Crystal	Symmetry	System	Functional	Remark	Substitution energy [eV]
Hf2ZrTi3N6 (hafnium zirconium titanium nitride)	P3m1	tantalum substituting for hafnium (site 2 of 2), 1 in 8	HSE06 hybrid DFT	doubtful: it includes the strain energy of another functional's geometry	0.88
intermetallic CaMgSn	P4/nmm	germanium substituting for tin, 1 in 8	r2SCAN+SOC	doubtful: it includes the strain energy of another functional's geometry	0.10